First-principles data

Q: What does HSE06 (relaxed in HSE06) give for H interstitial defect in a-In-Ga-Sn-Zn-O (In:Ga:Sn:Zn = 2:1:1:2 at.) (structure 5, 145 atoms per cell, EF = EC, μ = ½E(H₂)) (remark: a learned potential made the glass; the activation energy is too high, to judge by measurements on In-Ga-Zn oxides)?
A: The E_f + Em (lowest formation energy, long-range migration barrier), q = +1 is 0.06 eV.

Q: What does r2SCAN give for interstitial H in non-crystalline In-Sn oxide of metal ratio In:Sn = 9:1 (structure 1, 153 atoms per cell, EF = EC, μ = ½E(H₂)) (remark: a learned potential made the glass; the activation energy is too high, to judge by measurements on In-Ga-Zn oxides)?
A: The E_f + Em (lowest formation energy, long-range migration barrier), q = +1 is -0.48 eV.